Calculated properties

Q: What does r2SCAN give for Zr30N36Cl (Cm) (non-spin-polarized)?
A: The formation energy is -1.78 eV/atom.

Task: estimate the r2SCAN+rVV10, against HSE06's band edges result for a Sn atom occupying a vanadium lattice site in β-vanadium(V) oxide (P21/m).
Answer: donor ionisation energy (EC − ED) 1.98 eV, acceptor transition level relative to the valence band maximum 0.97 eV, min(ET − EV, EC − ET) for the deepest defect level 0.97 eV, defect PL peak position 1.09 eV and classical barrier for nonradiative carrier capture 0.35 eV

Task: estimate the r2SCAN result for SmMn2Ge2 (I4/mmm) (remark: 4f levels left out).
Answer: theoretical bandgap 0.00 eV

Task: estimate the r2SCAN result for GaGeTe (R-3m) (gap: HSE06, wavelength: 589, thickness: 500).
Answer: theoretical Kane energy parameter of the lowest vertical band-to-band transition 0.80 eV

Task: estimate the r2SCAN+rVV10 result for AgTe5(110) (Cmcm).
Answer: surface formation energy 0.37 J/m^2

Q: What does derived from a search for surface states (r2SCAN) give for ScAlN2 (Pna21) (remark: may differ on a face or cut of like energy)?
A: The surface-to-bulk band gap ratio (semilocal DFT) is 76 %.

Task: estimate the r2SCAN result for Sr2RhC2 (P-3m1).
Answer: volumetric mass density 4.79 g/cm^3, decomposition energy (negative if stable) -56 meV per atom, energy of cohesion 5.14 eV/atom and total density of states (TDOS) at EF 0.56 per eV per atom

Task: estimate the r2SCAN result for LiNdSn2O6 (Pmc21) (remark: may include the filling of a band).
Answer: potential vs. Li metal for removing the least tightly bound Li atom 5.44 V and lithium binding energy (weakest-bound atom) 5.44 eV

Q: What does HSE06 give for Cu2SnSeS2 (Cc)?
A: The formation energy is -0.43 eV/atom.

Task: estimate the PBEsol result for the (111) surface of Ni2B (I4/mcm) (no spin).
Answer: surface formation energy 2.76 J/m^2

Q: What does r2SCAN give for the (103) surface of Sc2S3 (Fddd)?
A: The surface formation energy is 0.56 J/m^2.

Task: estimate the r2SCAN+U result for NaVO2(10-1) (R-3m) (on: anion).
Answer: adsorption energy of atomic hydrogen on a surface anion 0.60 eV

Task: estimate the the study of a defect (r2SCAN, along one configuration coordinate) result for a P atom occupying a S lattice site in Mg3HgS4 (P-43m).
Answer: Huang-Rhys factor of the defect 14.0 and room-temperature linewidth of the acceptor emission band 0.39 eV

Task: estimate the an estimate of Ce³⁺'s light (r2SCAN+U ΔSCF and a learned potential's force constants, scaled to measurement) result for beta-calcium pentafluoroaluminate.
Answer: estimated Ce³⁺ 5d→4f emission energy 4.23 eV

Task: estimate the r2SCAN result for DyIrGe (Pnma).
Answer: V/N 18.5 Å³/atom

Task: estimate the r2SCAN result for the (001) surface of SrPdAl6 (P4/mmm) (remark: on (001), next to Al and Sr).
Answer: r2SCAN E_act for surface dissociation of H2 (gas-phase initial state) 0.11 eV, dissociation barrier of adsorbed H2 (r2SCAN) 0.17 eV and TS energy for H2 bond scission calculated with the r2SCAN meta-GGA 0.11 eV

Q: What does r2SCAN give for chalcopyrite lithium gallium telluride (I-42d)?
A: The V/N is 30.1 Å³/atom.

Task: estimate the r2SCAN+rVV10 result for Mg3Cd (Pm-3m).
Answer: formation energy -0.05 eV/atom
In experiments on Mg3Cd (D019, P63/mmc), the formation enthalpy is -22 kJ/mol.

Task: estimate the r2SCAN result for the (116) surface of TiCo2Al5 (I4/mmm).
Answer: surface formation energy 1.91 J/m^2

Task: estimate the r2SCAN result for CaMn2Bi2(0001) (P-3m1) (slab: large).
Answer: adsorption energy of CH3 calculated with the r²SCAN functional 0.14 eV

Q: What does B3LYP give for weberite-type La3TaO7?
A: The theoretical smallest direct gap is 5.55 eV, the bandgap calculated with spin–orbit coupling (SOC) is 5.37 eV, the volumetric mass density is 6.92 g/cm^3 and the decomposition energy (negative if stable) is -40 meV per atom.
Measurements on it find a band gap of 4.6 eV (orthorhombic weberite).

Q: What does DD-RSH-CAM with spin-orbit coupling give for MgZn2S3 (Cmc21)?
A: The theoretical difference between the lowest direct and fundamental band gaps (E_dir − Eg) in DD-RSH-CAM is 0.00 eV.

Task: estimate the r2SCAN+rVV10 result for AgHg7In32Se24(1-10) (P1).
Answer: surface formation energy 0.43 J/m^2

Q: What does r2SCAN+U give for Ni2CoV3(PO4)6 (R3)?
A: The volumetric mass density is 3.53 g/cm^3 and the decomposition energy (negative if stable) is 37 meV per atom.